Computed values

Crystal  Case  Functional  Remark  Result
bare RuAl (110) substrate  C atom (bonded to 3 H and Al, and to Ru of the surface; one of 2 alike) of intact adsorbed AlMe3, adsorption density 1.00 nm⁻²  r²SCAN ΔSCF on r²SCAN+rVV10 geometries  not checked against measurements  ΔBE(C 1s) vs. C bonded to 3 H and Al in AlMe3(g) (adsorbate-free surface work function added) -0.95 eV; initial-state part of the C 1s shift (relative to C bonded to 3 H and Al in gaseous AlMe3, after adding the adsorbate-free surface's work function) 1.83 eV; final-state (screening) part of the C 1s shift (relative to C bonded to 3 H and Al in gaseous AlMe3, after adding the adsorbate-free surface's work function) -2.78 eV
α-quartz SiO2(10-10) with 7.6 vicinal silanols per nm²  reaction O-H* + HfCl4 → O-HfCl3* + HCl (first ligand exchange), in-plane supercell area 1.31 nm²  r²SCAN+rVV10  this method missed its lab check on barriers; a lower path may exist  barrier height referenced to the adsorbed state 0.74 eV; TS energy vs. separated reactants -0.27 eV; backward barrier from the adsorbed products 0.06 eV; overall reaction barrier, maximum energy rise from any state to a subsequent state, including product desorption 0.74 eV
Ir(acac)(CO)2 adsorbed on Ir(111) precovered with 6.2 CH3 per nm²  1.61 nm² cell, acac: acetylacetonate  rev-vdW-DF2  a rough estimate, and no saddle; the path's top lies elsewhere  adlayer penetration energy, referenced to the gas-phase molecule 0.15 eV
the gas-phase ligand exchange RuCl4 + BH3 → RuHCl3 + BH2Cl  -  transition-state theory with Eckart tunneling on CCSD(T)//ωB97X-D3(BJ)  not checked against measurements; in ωB97M-V at 300 °C it's limited by collisions, so only an upper bound; a ground state's spin is unsure; overstated, as the saddle lies below the reactants; its basis overbinds saddles with such heavy atoms, so the barrier is probably too low  log10 rate constant (cm3 molecule-1 s-1, 100 °C, high-P limit) -9.2; log10 rate constant (cm3 molecule-1 s-1, 200 °C, high-P limit) -9.2; log10 rate constant (cm3 molecule-1 s-1, 300 °C, high-P limit) -9.1; log10 rate constant (cm3 molecule-1 s-1, 400 °C, high-P limit) -9.1
an isolated pair of neutral O and K atoms  lowest electronic state found, head-on collision, by centre-of-mass energy  scalar-relativistic PBE0  not checked against measurements  internuclear separation at closest approach for E = 1000 eV 0.3495 Å; internuclear separation at closest approach for E = 3000 eV 0.2139 Å
CH$_3$CHCH* on Hf/N-terminated HfN(100)  -  rev-vdW-DF2  the program warned about an electronic state  nearest surface Hf distance from adsorbate C 2.28 Å; maximum C–H bond distance in the adsorbate 1.11 Å; largest C-C bond length inside the adsorbate 1.51 Å
amorphous In-Ga-Zn-O (In:Ga:Zn = 1:2:1)  O atom (neighbours Ga at 1.85 Å (which has 4 O), Ga at 1.89 Å (4 O), Ga at 1.91 Å (5 O)), defect-free, melt-quenched sample 1, broadened by 1 eV, energy scale aligned to the experimental peak of ZnO  LAK with a full core hole on r²SCAN geometries  such values missed their lab check; a learned potential made the glass  O K-edge absorption onset at a cross section of 0.25 Mb 533.29 eV; E$_{centroid}$ (O K-edge XAS, 528–548 eV) 538.94 eV; O K-edge XAS peak position (1st of 2 peaks) 534.8 eV; energy of the 2nd of 2 peaks in the O K-edge XANES 537.6 eV
crystalline Ru(C$_{11}$H$_{16}$N)$_2$  molecular crystal, space group P21212, 2 formula units per primitive cell, hypothetical packing copied from the Fe analogue  rev-vdW-DF2  this method missed its lab check on differences between like compounds; this functional's sublimation energies depend on the pseudopotentials  energy of sublimation in the static-lattice approximation 134.3 kJ mol⁻¹; molar enthalpy of sublimation at T = 298 K, taken as the electronic sublimation energy minus 2RT 129.4 kJ mol⁻¹; negative of the intermolecular lattice energy 141.7 kJ mol⁻¹; molecular relaxation energy (gas-phase minimum minus isolated molecule at its crystal geometry) -7.4 kJ mol⁻¹
AlCpCl adsorbed on Al-terminated Al3Ti(110)  -  rev-vdW-DF2  -  net atoms-in-molecules (AIM) charge of the adsorbate -0.75 e; Δφ on adsorption at 1.4 nm² per adsorbate -0.25 eV; highest harmonic wavenumber of the adsorbate 3131 cm-1
gaseous BiH2  name: bismuth dihydride  ωB97X-D3(BJ)  -  harmonic vibrational wavenumber (mode 1 of 3, in increasing order) 803 cm-1; harmonic vibrational wavenumber (mode 2 of 3, in increasing order) 1875 cm-1; harmonic vibrational wavenumber (mode 3 of 3, in increasing order) 1879 cm-1
β-Si3N4(0001) with 6.0 NH2 and 6.0 NH per nm²  band of the rock of CH3 bonded to C (the 2nd highest in wavenumber of 3 such; 2 modes per cell) at the reacting site after the step N-H* + Hf(NEtMe)4 → N-Hf(NEtMe)3* + HNEtMe, 1.5 nm² cell  DFT (PBEsol)  such values missed their lab check in r2SCAN+rVV10; the product may have lower forms  intensity-weighted average harmonic wavenumber 871 cm-1
aqueous cleavage of the Si-Si bond of SiH-Si under the dimer of a nine-atom cage cut from Si(100) and capped with H (a cluster model of silicon) by water  in neat water with 3 additional explicit waters, direct route without adduct formation  ωB97M-V/C-PCM//B3LYP-D4  this method missed its lab check  reactant-complex free energy at 25 °C, referenced to the free reactants 28.9 kJ mol⁻¹; Gibbs energy of the first transition state relative to the separated reactants (Si-O forms, Si-Si breaks and 2 H transfers, 25 °C) 142.0 kJ/mol; Gibbs energy with respect to the infinitely separated reactants of the intermediate with the bond cleaved and a new group attached to the centre at 25 °C 120.5 kJ mol⁻¹; G$_{rel}$ of the 2nd TS (2 H transfers, T = 25 °C, zero at isolated reactants) 120.1 kJ mol⁻¹; ΔG$_{PC}$ relative to isolated reactants (T = 25 °C) -32.6 kJ mol⁻¹
amorphous In-Zn-O with In:Zn = 1:1  O atom (bonded to 1 In and 3 Zn; 3.08 Å from the defect) at an O vacancy (charge +2; the missing O was bonded to 1 In and 3 Zn; nearest metals Zn at 1.9 Å, In at 2.1 Å, Zn at 2.2 Å, Zn at 3.1 Å and Zn at 3.2 Å)  DFT (r2SCAN)  such values missed their lab check; a learned potential made the glass; the sign means little, as η is near 1  oxygen-17 quadrupolar coupling C_Q 1.15 MHz; quadrupolar asymmetry 0.95
one Cl atom replacing one O atom in amorphous In-Ga-Zn oxide (In:Ga:Zn atomic ratio 3:1:1)  O site with Ga–O = 1.83 Å and In–O = 2.07, 2.20 Å before defect formation, E$_F$ = E$_{CBM}$, chemical potentials from ½Cl$_2$ and ½O$_2$  DFT (r2SCAN)  a learned potential made the glass; not checked against measurements; one site in one model  formation energy of the defect in the +1 charge state 1.46 eV
the reaction Ta((CH3)3CN)(N(CH3)2)2(NH3)* → Ta((CH3)3CN)(N(CH3)2)2* + NH3* on N-terminated ε-TaN(10-11)  -  RPBE//rev-vdW-DF2  this method puts whole depositions too far uphill  reaction energy relative to isolated adsorbed species, without coadsorbate interactions -1.28 eV
product complex (PC) for the ligand exchange PtF$_6$(g) + BH$_3$(g) → PtHF$_5$(g) + BH$_2$F(g)  on the triplet surface  r²SCAN-D4//ωB97X-D3(BJ)  not checked against measurements; strong spin-orbit coupling is left out  enthalpy change from the free reactants at 298 K -256.0 kJ mol⁻¹